Calculated properties

According to r²SCAN, osmium thallium bromide (OsTlBr<sub>6</sub>) in No. 166 (+1.5% uniaxial strain along [11-20], other dimensions held) has a magnetic moment of 0.00 Bohr magnetons per atom.

At the vdW-DF-C09 level, TaCo intermetallic in No. 166 shows a magnetic moment of 0.36 Bohr magnetons per atom.

At the HSE06 level, Ta<sub>5</sub>Fe<sub>4</sub>Cu intermetallic in No. 123 shows a magnetic moment of 0.50 Bohr magnetons per atom.

According to PBEsol, Fe<sub>3</sub>Pd<sub>3</sub>Mn<sub>2</sub> intermetallic in No. 47 (-1.6% biaxial strain in the (001) plane) (remark: not the ground state) has a magnetic moment of 2.05 Bohr magnetons per atom.

At the PBEsol level, Cr<sub>2</sub>Co<sub>3</sub>Cu intermetallic in No. 123 (remark: doubtful) shows a magnetic moment of 0.08 Bohr magnetons per atom.

At the rev-vdW-DF2+SOC level, MnNi<sub>5</sub>Fe<sub>2</sub> intermetallic in No. 139 shows a magnetic moment of 1.40 Bohr magnetons per atom.

According to LDA, 1T-VTe2 in P-3m1 (+3% biaxial strain in the (0001) plane, other dimensions held) has a magnetic moment of 0.14 Bohr magnetons per atom.

At the PBEsol level, cadmium chromium aluminum oxide (Cd<sub>2</sub>CrAl<sub>3</sub>O<sub>8</sub>) in No. 166 (+3.38% shear strain between [11-20] and [0001]) shows a magnetic moment of 0.21 Bohr magnetons per atom.

At the PBEsol level, MgCo2O3 in C2/m shows a magnetic moment of 1.00 Bohr magnetons per atom.

At the r²SCAN level, Fe4Pt3Pd2 in C2/m shows a magnetic moment of 1.60 Bohr magnetons per atom.

According to HSE12s, MnFe2Ni in P4/mmm (+1.6% biaxial strain in the (001) plane) has a magnetic moment of 2.63 Bohr magnetons per atom.

At the SOGGA level, TiAu2 in I4/mmm (+0.75% biaxial strain in the (110) plane) shows a magnetic moment of 0.10 Bohr magnetons per atom.

According to r²SCAN, vanadium platinum germanide (VPt<sub>7</sub>Ge<sub>2</sub>) in No. 139 has a magnetic moment of 0.17 Bohr magnetons per atom.

According to LDA, NpAsS in No. 129 has a magnetic moment of 1.17 Bohr magnetons per atom.

According to r²SCAN, VF<sub>3</sub> (vanadium trifluoride) in No. 221 (spins parallel) has a magnetic moment of 0.50 Bohr magnetons per atom.

At the LDA level, CrPSe<sub>3</sub> in No. 12 shows a magnetic moment of 0.55 Bohr magnetons per atom.

At the LDA level, manganese iron germanide (Mn<sub>2</sub>Fe<sub>3</sub>Ge) in No. 194 shows a magnetic moment of 1.87 Bohr magnetons per atom.

At the LDA level, MnFe<sub>3</sub>PtCo intermetallic in No. 25 (on the lattice of MnFe3PtPd) (remark: doubtful) shows a magnetic moment of 0.98 Bohr magnetons per atom.

According to r²SCAN, manganese iron arsenide (Mn<sub>2</sub>FeAs) in No. 216 (remark: doubtful) has a magnetic moment of 0.75 Bohr magnetons per atom.

At the OFR2 level, lead ruthenium tantalum oxide (Pb<sub>2</sub>RuTaO<sub>6</sub>) in No. 123 (-2% biaxial strain in the (110) plane) shows a magnetic moment of 0.10 Bohr magnetons per atom.

According to PBEsol+SOC, DyNi2Pb in #225 has a magnetic moment of 1.22 Bohr magnetons per atom.

At the HSE06 level, MnPtAl intermetallic in No. 194 shows a magnetic moment of 1.36 Bohr magnetons per atom.

At the HSE06 level, U2CoS5 in C2/c (+1.5% biaxial strain in the (001) plane) shows a magnetic moment of 0.62 Bohr magnetons per atom.

According to r²SCAN, TiCo<sub>4</sub>Pt<sub>3</sub> intermetallic in No. 139 (at 9 GPa) (remark: doubtful) has a magnetic moment of 0.82 Bohr magnetons per atom.